Compound & Space group & Method & Average volume per atom [Å^3/atom] \\
\hline
HgZnS2 & P3m1 & Stillinger-Weber (force field) & 22.3 \\